1. KNaTiO3 [C2/c]: HSE06 static relative permittivity 11
2. MgMn$_2$SnO$_6$ [R3, rhombohedral]: r2SCAN, with HSE06's ε∞ static relative permittivity 17
3. NbO(AsO$_4$) [P4/n, tetragonal]: r2SCAN static relative permittivity 13
4. Cd(OH)2 [P-3m1]: r2SCAN+D4 static relative permittivity 8
5. cubic SrSnO$_3$: r2SCAN static relative permittivity 40; vs experiment: SrSnO3 (Pnma): static permittivity 12 (ceramic)
6. Ba$_3$SeO$_6$ [C2/m, monoclinic]: HSEsol static relative permittivity 18
7. AlGeTe$_3$ [P$\bar{3}$1m, trigonal]: r2SCAN+rVV10 static relative permittivity 14
8. Li5TaO5 [C2/m]: r2SCANh static relative permittivity 19